The (001) surface of NbWNi6 (Pmm2) was studied in PET-MAD, on structures that it relaxed and DFT didn't (remark: on the first side of (001), with the saddle 0.76 eV below the gas), where its barrier to splitting gaseous H2S by a learned potential, which relaxed the structures equals 0.00 eV.